Computed values

GeAsSe(001) with a BaTiF6(10-10) overlayer by r2SCAN+rVV10 -> separation work 0.186 J/m^2, smallest cross-interface atomic separation 2.99 Å, interface dipole potential step ΔV 0.189 eV
cubic C(100) with a HfSi(210) overlayer by r2SCAN+rVV10 (remark: this method failed a lab check: work of separation) -> separation work 3.07 J/m^2